Calculated properties

Ca2LaRh (Cmcm) by PET-OMAD-S (machine-learned potential) → minimum optical phonon frequency ω_min at the Γ point (imaginary modes negative) 43.47 cm⁻¹